Calculated properties

1. amorphous Nb0.8Hf0.2O2.4 on InAs: r²SCAN with hybrid band edges (remark: a learned potential made the glass; this method failed its lab check) electron barrier 2.033 eV, hole barrier 2.87 eV
2. CoB(001) on top of LaYO₃(110): r²SCAN+rVV10 with HSE06 band edges (remark: this method failed a lab check: a barrier's change between two metals on one substrate) electron barrier 3.38 eV, hole barrier 2.98 eV
3. I41/a CaWO4(001) on P21/m HfSe3(001): r²SCAN+rVV10 with HSE06 band edges valence offset (film less substrate) -2.61 eV, conduction offset (film less substrate) 2.14 eV
4. amorphous Hf0.6Sr0.4O1.6 on 4H-SiC: r²SCAN with hybrid band edges (remark: a learned potential made the glass; this method failed a lab check: barrier for electrons) electron barrier 0.236 eV
5. Ta-terminated tungsten carbide-type TaN(101̄1) covered by TiAl(101): r²SCAN+rVV10 (remark: this method failed its lab check) work of separation 3.89 J/m², work of adhesion (at most twice the metal's surface energy) 3.89 J/m², contact angle 26 degrees
6. GaN/a-Hf₀.₅Sr₀.₅O₁.₂₉N₀.₁₄ interface: dielectric-dependent PBE0 (remark: a learned potential made the glass) calculated insulator gap 4.723 eV
7. NaF(110) covered by Al₃Sc(111): r²SCAN+rVV10 with HSE06 band edges electron barrier 2.13 eV
8. crystalline Zr3WC4 on amorphous Al2O3 with 7 O/nm² between them: DFT (r2SCAN) (remark: a learned potential made the glass) work function of the parted electrode 4.703 eV
9. GaN/a-Sc₀.₆Nb₀.₄O₁.₉ interface: r²SCAN with hybrid band edges (remark: a learned potential made the glass; this method failed a lab check: barrier for electrons) electron barrier 1.275 eV
10. film of crystalline TaVC₂ on a-HfO₂, interfacial oxygen 4.5 nm⁻²: r²SCAN with HSE06 band edges (remark: a learned potential made the glass; doubtful) hole barrier 4.043 eV
11. TmMg(100)/K₂S₃(010) stack: r²SCAN+rVV10 (remark: this method failed a lab check: work of separation) work of separation 3.57 J/m²
12. Ag(111) on Sr-ended SrZrO3(101) (orthorhombic perovskite structure): r²SCAN+rVV10 with HSE06 band edges electron barrier 2.48 eV